First-principles data

Crystal, Space group, Functional, Compression modulus [GPa]
Ti4Nb2C3S3, C2/c, r²SCAN, 193